At the LDA level, Ta2NbSi6 (C222) (-1.2% uniaxial strain along [010]) shows a N(E) within ~0.2 eV of EF of 0.354 states/eV per atom.
According to PBEsol, Hf2TaNbC4 (C2/m) ((001) plane strained biaxially by +3%, remaining dimensions unchanged) has a N(E) within ~0.2 eV of EF of 0.316 states/eV per atom, an energy difference ΔE with respect to the unstrained lattice of 43.93 meV per atom and a mean in-plane stress (negative in compression) of 18.94 GPa.